{"formula": "methylated amorphous SiO2 with 2.8 Si-CH3/nm² and 1.4 OH/nm² (model of SiOCH)", "case": "reaction EtSH → SEt* + H* (by S-H scission, opening one of the surface's Si-O bonds; EtSH = ethanethiol), 1.45 nm² surface unit cell", "xc": "ωB97M-V//r2SCAN+rVV10", "remark": "r2SCAN+rVV10 missed its lab check on barriers; one patch of a glass that a learned potential made; the slab may have a lower form", "activation energy Ea referenced to the adsorbed state [eV]": 1.65, "transition-state energy relative to the separated reactants [eV]": 1.01}
{"formula": "amorphous InGaZnO4 (cooled at 3 K/ps)", "case": "In atom (with a share of the trapped electrons; neighbours O at 2.08, 2.22 and 2.28 Å; nearest metal Zn at 2.75 Å; 3.24 Å from the defect) at interstitial H (charge -1; as a hydroxyl; nearest metals Zn at 2.5 Å, Zn at 2.6 Å, Ga at 2.7 Å, Zn at 2.8 Å and Ga at 3.2 Å)", "xc": "r2SCAN", "remark": "a learned potential made the glass; metals trap two of the electrons, and in HSE06 such forms are almost never as stable as charge +1; includes a lasting rearrangement of the glass", "change in atomic-sphere s occupancy Δns (same atom, with the defect minus without)": 0.18}